Calculated properties

Calculations on hafnium niobium selenide (HfNb₂Se₆) (C2/m, No. 12) with rev-vdW-DF2 (remark: doubtful: it includes the strain energy of another functional's geometry) yield an E_form of -1.02 eV atom⁻¹.
With PET-OMat-S (machine-learned potential), we obtain for TaNiGa intermetallic (P6̄m2, No. 187) an E_form of -0.29 eV atom⁻¹.
Calculations on Ta₅Mo₄ intermetallic (I4/mmm, No. 139) with MS0 (remark: doubtful: it includes the strain energy of another functional's geometry) yield an E_form of -0.16 eV atom⁻¹.
Calculations on lead aluminum bismuth oxide (Pb₂AlBiO₆) (Fm3̄m, No. 225) with DFT (r2SCAN) yield an E_form of -1.60 eV atom⁻¹.